second intermediate in the aqueous cleavage of the Si-Si bond of Si(OSiH3)(SiH3)2-SiH3 (a cluster model of silicon under its native oxide) by F⁻, 3 further explicit waters, etchant at 1 mol/L, associative path; at this point: with the bond broken and a new group on the center
functional: B3LYP-D4/C-PCM
length of the Si–Si bond to the leaving group: 3.290 angstrom
Si–F distance to the incoming group: 1.664 angstrom
∠(new ligand–central atom–leaving group): 173 °

amorphous Al2O3, one Kr atom, at one cell's bottleneck, centred 1.73 Å from the nearest atom of the undisturbed glass, closest contact Kr to O 2.57 Å
functional: r²SCAN+rVV10
remark: not checked against measurements; a learned potential made the glass; bonds of the glass change; the gas only turns or shifts at the saddle; one of the path's saddles is unconfirmed, so the barrier may be too low; a lower path may be missing
gas permeation barrier, taken as the maximum insertion energy along the easiest path through the glass with respect to the free gas: 7.01 eV
Ea for diffusion (highest transition state on the easiest route through the glass vs. the most stable site): 4.66 eV
ZPE correction to the activation energy of permeation: 0.02 eV

an antiparallel bilayer of PtSe2 in AbC AcB stacking, sites lettered from the bottom, anions in capitals
functional: rev-vdW-DF2
remark: not checked against measurements; sensitive to the choice of valence shells
spacing of the atomic planes bounding the van der Waals gap: 2.807 angstrom

aqueous ligand substitution [Sb(OH)3] + C6H8O7 → [Sb(C6H6O7)(OH)(H2O)] + H2O, ligand, in any protonation state: citrate
functional: PBE0-D3(BJ)/SMD//B3LYP-D4 with 12 explicit outer waters
remark: not checked against measurements, and ωB97M-V/SMD's mean absolute error on binding constants is 1.8 log units
log_10 K (25 °C): 5.2

the gas-phase oxidative addition MoCl4 + H2O → MoH(OH)Cl4
functional: PW6B95-D3(BJ)//ωB97X-D3(BJ)
remark: the same calculation in ωB97M-V missed its lab check on activation energies
ΔH‡(298 K) relative to separated reactants on the triplet surface: 273.6 kJ mol⁻¹

SnF3(NH2)(g) dissociating to SnF3(g) and NH2(g)
functional: ωB97M-V//ωB97X-D3(BJ)
remark: not checked against measurements
bond strength (BDE, 0 K): 3.10 eV

hydroxylated (-111) surface of monoclinic HfO2 with 2.3 terminal and 2.3 bridging OH groups per nm², C atom (in C2H3O2; bonded to 3 H and C) of reacted acetic acid (split into C2H3O2 (on Hf) and H (on O)), adsorbed at an areal density of 0.76/nm²
functional: PBEsol ΔSCF on r²SCAN+rVV10 geometries
remark: not checked against measurements; other products may be lower
chemical shift ΔEb of the carbon 1s binding energy relative to carbon bonded to 3 hydrogen atoms and to carbon in AcOH vapour: -0.91 eV

grain-boundary Ag in bcc Mo, S3 (111)[1-10] symmetric tilt boundary, one segregated atom for every 0.69 nm² of boundary
functional: r²SCAN
remark: not checked against measurements
segregation energy to the free surface, referenced to a substitutional solute in bulk Mo, most favourable site on either fracture surface (negative favours segregation): -2.31 eV

borophosphosilicate glass (BPSG) with 3 B and 2 P atoms per 14 Si atoms (Si28B6P4O75 cell), reaction Si-O + HF → Si-F + H-O of one molecule with one Si-O bond, one bond chosen as representative, 1.62 Å long, coordination 4 O at the attacked Si and 2 Si at the leaving O, angle at that O 143°
functional: PBE0-D3(BJ) on r²SCAN+rVV10 geometries
remark: the same calculation in r2SCAN+rVV10 missed its lab check on reaction energies; the glass is a bond-switching model
ΔEr with respect to the isolated gas molecule and the empty glass host (exothermic if < 0): 0.13 eV

WCl5/hydroxylated anatase TiO2(001), terminal OH density 4.7 nm⁻², associative (non-dissociative) adsorption at 0.78 nm⁻²
functional: RPBE-D3//r²SCAN+rVV10
remark: not checked against measurements; the real surface's reconstruction is left out; a bond of the surface opens
adsorption energy (negative if bound): -1.70 eV

bare Si(100), with buckled dimers (p(2×2)), surface Si atom (bonded to 3 Si, and to O of the adsorbate; 0.4 Å below the adsorbate-free surface's top heavy atom) beside intact adsorbed acetylacetone (enol), coverage 0.85 per nm²
functional: r²SCAN on r²SCAN+rVV10 geometries
remark: at best metastable, as a reacted form is lower
atoms-in-molecules (AIM) charge on Si in the ground state: 0.78 e
q_Bader(Si) with the core hole (hole charge included): -0.34 e

dissociation of adsorbed cyclo[CH2CH2CH2CHCH] into cyclo[CH2CH2CHCHCH]* and H* on Ir(111)
functional: RPBE//rev-vdW-DF2
forward barrier Ea,fwd, referenced to the adsorbed reactant: 0.59 eV
transition-state level on the energy profile, with the gas-phase reactant as zero: 0.41 eV

the gas-phase ligand exchange Sn(CH3)4 + AlH3 → SnH(CH3)3 + AlH2(CH3)
functional: ωB97X-D3(BJ)
entropy of reaction at 298 K and 1 bar: 31.6 J/(mol K)
reaction zero-point energy change ΔE_ZPE: 1.4 kJ mol⁻¹

SiO2/GaN (polar faces), Si atom (bonded to 4 O at 1.59 to 1.83 Å; 3.2 Å from the defect's centre; 3.9 Å into the amorphous SiO2 from the interface at the Ga face (0001) of GaN) at an O vacancy (charge +2; 3.6 Å into the amorphous SiO2 from the interface at the Ga face (0001) of GaN) in a stack
functional: r²SCAN ΔSCF on HSE06 geometries
remark: atoms' shifts narrowly missed their lab check; one small model of the interface; atoms move off their sites; the frozen core made Si's shifts 12% too large in test molecules
Si 2p core-level shift (CLS) referenced to the same atom in the defect-free cell: 2.05 eV

reactant complex (RC) of the protolysis SiH2Cl2(g) + (CH3)2NNH2(g) → SiHCl2NHN(CH3)2(g) + H2(g), spin multiplicity 1
functional: ωB97X-D3(BJ)
scissile Si–H bond distance: 1.48 angstrom
Si–H Mayer BO (bond cleaved in the reaction): 0.90
scissile H–N bond distance: 1.02 angstrom
H–N Mayer BO (bond cleaved in the reaction): 0.98
Si-N bond distance (bond that forms during the reaction): 2.30 angstrom
Mayer bond order of the Si–N bond formed in the reaction: 0.35

aqueous cleavage of the Si-O bond of Si(CH3)3-OSi(OH)3 (a cluster model of a silylated oxide or low-k film) by HF, plus 3 explicit H2O, etchant conc. 1 M, proceeding associatively
functional: PBE0-D3(BJ)/SMD//B3LYP-D4
remark: this method missed its lab check
free energy of activation ΔG_act (25 °C, max. rise from reactants or any prior minimum): 119.3 kJ mol⁻¹
log10 of the Eyring rate constant per bond (s⁻¹) at 25 °C and 1 M etchant: -8.1